Within r²SCAN+rVV10, the band of the O-H stretch of weakly hydrogen-bonded OH bonded to Si (3 modes per cell) at the reacting site before the step O-H* + Hf(OMe)4 → O-Hf(OMe)3* + MeOH on hydroxylated α-cristobalite SiO$_{2}$(101) (single silanols, 4.9 OH/nm²) (1.6 nm² supercell) (remark: not checked against measurements) is found to have an infrared intensity I$_{⊥}$ (per cell, field perpendicular to the surface plane) of 53 km/mol. The band of the Si-N stretch of NH2 bonded to Si (mixed with the motion of the slab's own bonds; 2 modes per cell) at the reacting site before the step N-H* + Hf(MeCp)2Me(OMe) → N-Hf(MeCp)2(OMe)* + CH4 on NH$_{2}$/NH-terminated β-Si$_{3}$N$_{4}$(0001) (6.0 NH$_{2}$ nm⁻², 6.0 NH nm⁻²) (1.5 nm² supercell) was studied in r²SCAN+rVV10 (remark: not checked against measurements), where its infrared intensity I$_{⊥}$ (per cell, field perpendicular to the surface plane) equals 45 km/mol. The band of the Mo-Cl stretch of Cl bonded to Mo (mixed with the wag of NH2 bonded to Si; 2 modes per cell) at the reacting site after the step N-H* + MoO2Cl2 → N-MoO2Cl* + HCl on Si(100)-(2×1), with one NH2 and one H on each dimer, and every NH2 on the same side of the row (1.2 nm² cell) was studied in rev-vdW-DF2 (remark: not checked against measurements; the product may have lower forms), where its infrared intensity I$_{⊥}$ (per cell, field perpendicular to the surface plane) equals 28 km/mol. The band of the bend of OH bonded to two Al (mixed with the bend of OH bonded to two Al and Mo; the 2nd highest in wavenumber of 4 such; 2 modes per cell) at the reacting site after the step O-H* + MoOCl4 → O-MoOCl3* + HCl on hydroxylated α-Al$_{2}$O$_{3}$(0001) (15.3 bridging OH/nm²) (1.4 nm² supercell) was studied in GGA-PBEsol (remark: not checked against measurements; the product may have lower forms), where its infrared intensity I$_{⊥}$ (per cell, field perpendicular to the surface plane) equals 27 km/mol. Within GGA-PBEsol, the band of the N-H stretch of NH bonded to C and Hf (one mode per cell) at the reacting site after the step OH* + aniline → NHPh* + H2O on hydroxylated monoclinic HfO2(-111), with 2.3 terminal OH and 2.3 bridging OH per nm² (1.3 nm² cell) (remark: not checked against measurements; the product may have lower forms) is found to have an infrared intensity I$_{⊥}$ (per cell, field perpendicular to the surface plane) of 0.2 km/mol.